DFT results

1. C1 Cr1 Hf1 N1 (P3m1, #156), neutral Hf vacancy (next to 6 N), 48-atom simulation cell, with respect to the elemental phases: PBEsol ΔE<sub>f</sub> 4.75 eV